DFT results

[DFT-PBEsol] SnCd₂Se₂Te (P3̄m1), same cell size and shape as SnGe₂Se₂Te: near-Fermi-level density of states (DOS, window half-width ≈ 0.2 eV) = 0.136 states/eV per atom